First-principles data

- MgMoO3 in P-1: HSE06 with spin-orbit coupling ΔEg (smallest vertical gap minus band gap, HSE06 with SOC) 0.11 eV, HSE06 band gap reduction due to spin-orbit coupling -0.01 eV
- orthorhombic Br3LiPb in Cmcm: HSE06 with spin-orbit coupling ΔEg (smallest vertical gap minus band gap, HSE06 with SOC) 0.13 eV, HSE06 band gap reduction due to spin-orbit coupling 0.63 eV
- MoB2P4 in P63/mmc: HSE06 with spin-orbit coupling ΔEg (smallest vertical gap minus band gap, HSE06 with SOC) 0.38 eV, HSE06 band gap reduction due to spin-orbit coupling 0.09 eV
- trigonal HfMg2Nb6O11 in P-3m1: HSE06 with spin-orbit coupling ΔEg (smallest vertical gap minus band gap, HSE06 with SOC) 0.00 eV, HSE06 band gap reduction due to spin-orbit coupling 0.04 eV